Computed values

When the (112̄0) facet of AgCuInPd₂ (space group R3m) (4.3 Å thick film) is calculated with HSE (remark: doubtful: it includes the strain energy of another functional's geometry), the surface energy is 0.97 J/m2.

When the (001) facet of Ga₂Mg₃Pd₃ (space group Cmcm) (6.5 Å thick film) is calculated with r²SCAN, the surface energy is 1.04 J/m2.

We ran HSE on the (001) facet of NiPd₂ (space group I4/mmm) (16.3 Å thick film) (remark: doubtful: it includes the strain energy of another functional's geometry) and found that its surface energy is 1.11 J/m2.

We ran HSE12 on the (010) surface of Ba2MgAl2As4 (space group C2/m) (4.0 Å film) (remark: doubtful: it includes the strain energy of another functional's geometry) and found that its surface energy is 0.52 J/m2.

When the (010) facet of Au₆In₂Pd (space group C2/m) (4.1 Å thick film) is calculated with GGA-PBEsol (remark: doubtful: the cells may differ in a second way, such as a distortion that only some of them made, so their differences needn't come from the stated change), the surface energy is 1.09 J/m2.

We ran optB88-vdW on the (112̄0) facet of ordered Ta₀.₅Nb₁.₅CN (space group P6̄m2) (6.0 Å thick film) (remark: doubtful: it includes the strain energy of another functional's geometry) and found that its surface energy is 3.15 J/m2.

When the (100) surface of GdMnO3 (space group Pnma) (11.1 Å film) is calculated with GGA-PBEsol (remark: not the ground state), the surface energy is 1.06 J/m2.

When the (100) facet of ordered Ni₂Ge₀.₅Si₀.₅ (space group Pmn2₁) (3.7 Å thick film) is calculated with GGA-PBEsol, the surface energy is 2.01 J/m2.

When the (101) facet of Cr₄FeNb₅ (space group P4/mmm) (6.0 Å thick film) is calculated with r²SCAN, the surface energy is 2.46 J/m2.

When the (0001) facet of AlCu₆ (space group R3̄m) (14.3 Å thick film) is calculated with PET-MAD-S 1.6 (machine-learned potential), the surface energy is 1.60 J/m2.

When the (100) facet of beta-SiZr (space group Cmcm) (9.3 Å thick film) is calculated with HSE (remark: doubtful: it includes the strain energy of another functional's geometry), the surface energy is 2.54 J/m2.

We ran WC on the (111) facet of Pt₃Rh (space group Pm3̄m) (4.5 Å thick film) (remark: doubtful: it includes the strain energy of another functional's geometry) and found that its surface energy is 2.22 J/m2.